We ran rev-vdW-DF2 on an ordered monolayer of the phosphonic acid C11H26NO3P (R-PO(OH)2 → RPO3H* + ½ H2, R = 11-aminoundecyl) on bare Cu(111) (4.55 molecules per nm², 1 per cell) (remark: this kind of calculation missed its lab check; such changes were mostly too negative) and found that its ΔWF upon coating is -0.49 eV. We ran optB88-vdW on rev-vdW-DF2 geometries on an ordered monolayer of the phosphonic acid C6H7O3P (R-PO(OH)2 → RPO3H* + H*, R = phenyl, H* on a surface anion) on bare Cu2O(111) (3.23 molecules per nm², 1 per cell) (remark: this kind of calculation missed its lab check; such changes were mostly too negative; a non-stoichiometric surface may be more stable; includes a rearrangement of the surface) and found that its work function change upon coating (vacuum level shift, no band bending) is -1.02 eV. When an ordered monolayer of the phosphonic acid C12H27O3P (R-PO(OH)2 → RPO3H* + ½ H2, R = dodecyl) on pristine Mo(110) (surface density 4.09 molecules per nm², 2 in each cell) is calculated with rev-vdW-DF2 (remark: this kind of calculation missed its lab check; such changes were mostly too negative), the ΔWF upon coating is -2.53 eV. We ran rev-vdW-DF2 on an ordered monolayer of the sulfonic acid C8H18O3S (R-SO3H → RSO3* + H*, R = octyl, H* on a surface anion) on pristine m-HfO2(001) (surface density 2.53 molecules per nm², 2 in each cell) (remark: this kind of calculation missed its lab check; such changes were mostly too negative; includes a rearrangement of the surface) and found that its work function change upon coating (vacuum level shift, no band bending) is -1.32 eV. When an ordered monolayer of the thiol C12H26S (R-SH → RS* + H*, R = dodecyl, H* on a surface anion) on bare rutile TiO2(110) (5.23 molecules per nm², 2 per cell) is calculated with optB88-vdW on rev-vdW-DF2 geometries (remark: this kind of calculation missed its lab check; sensitive to the slab's thickness; such changes were mostly too negative; not every molecule is bonded to the surface; protons moved, so the layer isn't quite the equation's product), the work function change upon coating (vacuum level shift, no band bending) is -0.90 eV. When an ordered monolayer of the phosphonic acid C4H11O3P (R-PO(OH)2 → RPO3H* + ½ H2, R = butyl) on clean TiN(100) surface (surface density 3.2 molecules per nm², 2 in each cell) is calculated with r²SCAN+rVV10 on rev-vdW-DF2 geometries (remark: this kind of calculation missed its lab check; such changes were mostly too negative), the ΔWF upon coating is 0.49 eV. We ran optB88-vdW on rev-vdW-DF2 geometries on an ordered monolayer of the alkene C8H8 (Ge-H* + R-CH=CH2 → Ge-CH2CH2R*, R = phenyl) on Ge(100)-(2×1), with one H on each dimer atom (3.13 molecules per nm², 2 per cell) (remark: this kind of calculation missed its lab check; such changes were mostly too negative) and found that its work function change upon coating (vacuum level shift, no band bending) is -0.52 eV. When an ordered monolayer of the phosphonic acid C18H39O3P (R-PO(OH)2 → RPO3H* + H*, R = octadecyl, H* on a surface anion) on adsorbate-free α-Al2O3(0001) (surface density 2.56 molecules per nm², 1 in each cell) is calculated with rev-vdW-DF2 (remark: this kind of calculation missed its lab check; such changes were mostly too negative; protons moved, so the layer isn't quite the equation's product; includes a rearrangement of the surface), the work function change upon coating (vacuum level shift, no band bending) is -0.33 eV. When an ordered monolayer of the carboxylic acid C9H18O2 (R-COOH → RCOO* + ½ H2, R = octyl) on pristine Au(111) (surface density 3.92 molecules per nm², 2 in each cell) is calculated with r²SCAN+rVV10 on rev-vdW-DF2 geometries (remark: this kind of calculation missed its lab check; such changes were mostly too negative; without the herringbone reconstruction), the ΔWF upon coating is -0.75 eV. When an ordered monolayer of the thiol C6H6S (R-SH → RS* + ½ H2, R = phenyl) on pristine W(110) (surface density 4.72 molecules per nm², 2 in each cell) is calculated with BEEF-vdW on rev-vdW-DF2 geometries (remark: this kind of calculation missed its lab check; such changes were mostly too negative), the ΔWF upon coating is -1.92 eV. When an ordered monolayer of the thiol C11H25NS (R-SH → RS* + ½ H2, R = 11-aminoundecyl) on pristine Ru(0001) (surface density 5.29 molecules per nm², 1 in each cell) is calculated with BEEF-vdW on rev-vdW-DF2 geometries (remark: this kind of calculation missed its lab check; such changes were mostly too negative), the ΔWF upon coating is -2.45 eV. When an ordered monolayer of the amine C12H27N (R-NH2 → RNH2*, R = dodecyl) on pristine Co(0001) (surface density 5.44 molecules per nm², 2 in each cell) is calculated with BEEF-vdW on rev-vdW-DF2 geometries (remark: this kind of calculation missed its lab check; such changes were mostly too negative), the ΔWF upon coating is -3.15 eV. We ran optB88-vdW on rev-vdW-DF2 geometries on an ordered monolayer of the alkyne C12H5F17 (Si-H* + R-C≡CH → Si-CH=CHR*, R = 1H,1H,2H,2H-perfluorodecyl) on Si(111), with one H on each top Si atom (2.23 molecules per nm², 2 per cell) (remark: this kind of calculation missed its lab check; such changes were mostly too negative) and found that its work function change upon coating (vacuum level shift, no band bending) is -0.23 eV. We ran BEEF-vdW on rev-vdW-DF2 geometries on an ordered monolayer of the thiol C6H6S (R-SH → RS* + H*, R = phenyl, H* on a surface anion) on bare monoclinic WO3(001) (1.84 molecules per nm², 1 per cell) (remark: this kind of calculation missed its lab check; such changes were mostly too negative; protons moved, so the layer isn't quite the equation's product) and found that its work function change upon coating (vacuum level shift, no band bending) is -1.18 eV. When an ordered monolayer of the thiol C8H18S (R-SH → RS* + H*, R = octyl, H* on a surface anion) on pristine m-ZrO2(-111) (surface density 4.51 molecules per nm², 2 in each cell) is calculated with BEEF-vdW on rev-vdW-DF2 geometries (remark: this kind of calculation missed its lab check; such changes were mostly too negative; protons moved, so the layer isn't quite the equation's product), the work function change upon coating (vacuum level shift, no band bending) is -0.50 eV.